Calculated properties

compound & symmetry & case & theory & remark & result \\
\hline
SiO$_{2}$ (amorphous, 4.1 surface OH per nm²) & - & C atom (in C12H14Hf; bonded to 3 H and C; one of 2 alike) of the adsorbed product of the step O-H* + O-Hf(MeCp)2(OMe)* → (O)2Hf(MeCp)2* + MeOH (earlier: Hf(MeCp)2Me(OMe) binds at O-H and loses Me as CH4), areal coverage of 0.69 per square nanometer & HSE06 ΔSCF on r2SCAN+rVV10 geometries & its lab check passed, but had no case like this; one small patch, and a learned potential made the glass; the surface is metastable, as it has a lower form; the product may have lower forms & C 1s binding energy (referenced to the vacuum level of the adsorbate-free surface, calibrated to one measured line) 290.70 eV \\
Al$_{3}$Ti & I4/mmm & O$_{i}$ diffusion & PBEsol on rescaled r2SCAN geometries & not checked against measurements & classical energy barrier to three-dimensional migration (no ZPE) 0.50 eV; energy barrier to diffusion in 3D with zero-point vibrational energy from r2SCAN 0.50 eV \\
clean (110) facet of Mo & - & reaction Mo(NMe2)4 → Mo(NMe2)3* + NMe2* (Mo(NMe2)4 = tetrakis(dimethylamido)molybdenum) at a full inhibitor layer of butanethiol (bound by BuSH → C4H9S* + ½ H2; 5.9 per nm²), 1.54 nm² surface unit cell, gas-phase pressure of 10 Pa & transition-state theory on r2SCAN+rVV10 & not checked against measurements; a surface atom is drawn up, over an unknown barrier; from a constrained structure, not a true saddle; the final products' energy is unknown; with estimated vibrations & log₁₀ of the net reaction rate per surface site (s⁻¹) at 150 °C, side reactions ignored -88.7; log₁₀ of the net reaction rate per surface site (s⁻¹) at 250 °C, side reactions ignored -72.8; log₁₀ of the net reaction rate per surface site (s⁻¹) at 350 °C, side reactions ignored -62.0 \\
amorphous phase of InGaZnO$_{4}$ (270 K/ps quench) & - & Ga atom (bonded to 4 O at 1.80 to 1.88 Å), defect-free, melt-quenched sample 5 & DFT (r2SCAN) & such values missed their lab check; a learned potential made the glass & quadrupole interaction constant C_Q of the ⁷¹Ga nucleus 13.9 MHz; quadrupolar asymmetry parameter η$_{Q}$ 0.68 \\
Si-doped (11$\bar{2}$4)[1$\bar{1}$00] symmetric tilt grain boundary in hcp Ru & - & interstitial impurity, 3.1 impurity atoms per nm² & DFT (r2SCAN) & - & minimum Si-Ru internuclear distance 2.30 angstrom; Bader charge on the silicon solute 0.84 e; solute-induced expansion normal to the boundary (relative to the clean boundary) 0.27 angstrom \\
gas-phase dissociation Mo(O)EtCl⁺ → Mo(O)Et + Cl⁺ & - & - & ωB97M-V//ωB97X-D3(BJ) & not checked against measurements & E$_{diss}$ at 0 K 10.08 eV \\
m-HfO$_{2}$ & - & substitutional beryllium on the hafnium site, total magnetic moment 0 μB for q = 0 and 1 μB for q = -1, metastable configuration at q = -1 & DD-r2SCAN & it has rearranged away from the named sites; the same atoms are lower as another defect; one charge is never the lowest (negative U) & ΔQ (0/-1) 6.14 amu^½ Å; maximum displacement of any atom between the q = 0 and q = -1 geometries 0.89 angstrom \\
the reaction RuH(PF3)2* → RuH(PF3)* + PF3* on Ru/Si-terminated CsCl-type RuSi(110) & - & - & rev-vdW-DF2 & - & TS Ru···P distance (bond cleavage) 2.47 angstrom; transition-state imaginary-mode wavenumber with immobile slab atoms, sign dropped 99 cm^-1; net Bader charge of the adsorbate at the transition state -0.83 e; ZPVE correction to the forward barrier height -0.03 eV \\
S substituting for Si at the Σ5 (210)[001] symmetric tilt grain boundary in fluorite NiSi2 & - & most stable site, one solute atom per 1.30 nm² & DFT (r2SCAN) & - & shortest S-Ni distance from the solute 2.30 angstrom; shortest S-Si distance from the solute 2.33 angstrom; Bader charge on the S solute atom -0.96 e; V$_{Voronoi}$ of the S solute 16.4 Å3 \\
aqueous conversion of C7H5NO4 (singlet, protonated at carboxyl O ×2) to C7H5NO4 (singlet, protonated at carboxyl O and ring N) & - & ligand, in any protonation state: dipicolinate & ωB97M-V/SMD//B3LYP-D4 with 12 explicit outer waters and a learned potential's vibrations & not checked against measurements; unsure by about 10 kJ/mol & Gibbs energy change under standard-state conditions at 25 °C 3.0 kJ mol⁻¹ \\
Zr-substituted perovskite SrTiO$_{3}$ (1 Zr on Ti sites per 8 formula units) & - & stress-free, space group R3, pseudocubic axes a ≤ b ≤ c & r2SCAN+rVV10 & not checked against measurements; the cell is polar, so this may be a frozen ferroelectric's response; omits the quantum motion that keeps real SrTiO3 non-polar; includes local shifts around the defects & ionic polarisation using formal charges 15.5 μC/cm² \\
TiO$_{2}$:Zn,W (rutile, 1 Zn_Ti + 1 W_Ti in 8 f.u.) & - & most stable of the configurations considered, sp. gr. P1, a ≤ b (ideal rutile axes), single domain at 0 K, cell fixed at its stress-free shape and volume & DFT (PBEsol) & the same calculation in r2SCAN+rVV10 missed its lab check; a very soft mode makes the permittivity uncertain along one axis; functionals give different space groups; the cell is polar, so this may be a frozen ferroelectric's response; undoped rutile TiO2 comes out much too soft & Tr(ε$_{static}$)/3 216; ε$_{s}$ along a 270; static κ along the b axis 290; static ε$_{r}$ along c 88.3 \\
the aqueous cleavage of the Si-N bond of Si(NH2)3-N(CH3)2 (a cluster model of SiCN) by water (helped by H3PO4) & - & 3 further explicit waters, etchant at 1 mol/L, associative path & ωB97M-V/C-PCM//B3LYP-D4 & this method missed its lab check & ΔG(separated reactants → reactant complex) at 25 °C -20.7 kJ mol⁻¹; G$_{rel}$ of the Si–O bond-forming, H-transfer transition state TS1 (25 °C, zero at separated reactants) 13.9 kJ mol⁻¹; G$_{rel}$ of the 1st intermediate (adduct, T = 25 °C, referenced to separated reactants) -70.6 kJ mol⁻¹; free energy of the second transition state (2 hydrogen transfers) with respect to the isolated reactants at 25 °C -33.3 kJ mol⁻¹; ΔG(IM2) relative to isolated reactants (adduct, T = 25 °C) -51.0 kJ mol⁻¹; TS3 free energy relative to the reactants at infinite separation (Si-O bond-forming step with H transfer, T = 25 °C) -3.5 kJ mol⁻¹ \\
XeF2 adsorbed on 4H-SiC(0001), with one H on each top Si atom & - & coverage 1.02 per nm², intact & r2SCAN+rVV10 & at best metastable, as a reacted form is lower in r2SCAN+rVV10 & shortest non-bonded adsorbate Xe to surface H distance 3.19 angstrom; largest Xe-F bond length change upon adsorption 0.005 angstrom \\
F on O's site in amorphous In-Ga-Zn oxide (In:Ga:Zn = 1:1:2) & - & at an O site originally bonded to Zn at 1.94 Å, Zn at 2.00 Å, In at 2.12 Å, Ga at 2.14 Å & hybrid DFT (HSE06) & a learned potential made the glass; not checked against measurements; one site in one model; includes a lasting rearrangement of the glass & (+/-) charge transition level below the CBM -0.56 eV \\
a (100) superlattice of rutile TiO2 and ZrO2 & - & 2 and 1 cation planes in turn, stress-free, space group Pnn2, the ideal rutile cell's axes, single domain at 0 K and fixed strain & r2SCAN+rVV10 with PBEsol's Born charges and ε∞ & this method missed its lab check; the rutile cell can't hold a distortion that may lower it; the cell is polar, so this may be a frozen ferroelectric's response; undoped rutile TiO2 comes out much too soft & dielectric constant perpendicular to the layers from a finite difference between ±1 MV/cm 58.6; change in cross-plane polarization from 0 to 1 MV/cm 5.10 μC/cm²; energy storage density at 1 MV/cm perpendicular to the layers 2.53 J/cm³ \\
RbTaO$_{3}$ with the perovskite structure & - & stress-free, space group Amm2, pseudocubic axes a ≤ b ≤ c & PBEsol on r2SCAN+rVV10 geometries & this method missed its lab check; one mode may be slightly unstable & aa component of the electronic dielectric tensor 5.65; ε$_{∞}$ (E ∥ b) 5.47; ε$_{∞}$ (E ∥ c) 5.41 \\
gas-phase dissociative electron attachment e⁻ + InMe2(iPr) → InMe(iPr)⁻ + CH3 & - & - & CCSD(T)//ωB97X-D3(BJ) & not checked against measurements & 0 K thermochemical limit for the reaction 1.31 eV \\
gaseous AlH2(nPr) & - & - & PBE0-D3(BJ) & - & μ 0.94 D; HOMO level -7.50 eV; calculated frontier orbital energy gap 6.20 eV; ZPE 277.4 kJ mol⁻¹; entropy at 298 K and standard pressure 337 J/(mol K); ω of the strongest IR band (harmonic) 1901 cm^-1 \\
SiH$_{4}$ adsorbate on Si(111) with a complete Si–H termination layer & - & adsorbed as the whole molecule, 0.87 per square nanometre & ωB97M-V//r2SCAN+rVV10 & not checked against measurements & adsorption energy E$_{ads}$ (negative = exothermic) -0.17 eV \\
hydroxylated monoclinic ZrO2(-111), with 4.5 bridging OH per nm² & - & N atom (in C11H24HfN3; bonded to 2 C and Hf; N-C 1.43 to 1.44 Å, N-Hf 2.10 Å) of reacted HfCp(NMe2)3 (turned into C11H24HfN3 (with H from the slab, on O)), coverage 0.75 per nm² & r2SCAN+rVV10 & other products may be lower & z − z(top heavy atom of the adsorbate-free surface) 2.1 angstrom \\
the reaction Rh(Cp)* → Rh* + (Cp)* on Al/Rh-terminated RhAl(110) & - & - & RPBE//rev-vdW-DF2 & a much lower path may exist; DFT didn't follow the whole path & activation barrier relative to the adsorbed reactant 2.24 eV \\
a-InGaZnO (In:Ga:Zn = 5:1:6) & - & O atom (bonded to 2 In and 2 Zn; 2.92 Å from the defect) at interstitial H (charge -1; as a hydroxyl; nearest metals Zn at 2.3 Å, Zn at 2.3 Å, Zn at 2.5 Å, In at 2.6 Å and Ga at 2.7 Å) & HSE06 on r2SCAN geometries & such values missed their lab check; a learned potential made the glass; it may ionize in a larger cell; metals trap two of the electrons, and in HSE06 such forms are almost never as stable as charge +1; includes a lasting rearrangement of the glass; the sign means little, as η is near 1 & oxygen-17 quadrupolar coupling C_Q 4.37 MHz \\
NNb & P$\bar{6}$m2 & vacancy-mediated migration of molybdenum, replacing niobium, with a niobium-site vacancy as its partner & HSE06 on r2SCAN geometries & not checked against measurements; a hybrid on so coarse a k-mesh is unreliable in a metal; activation energies built on it missed their lab check & migration energy along [001] 3.34 eV \\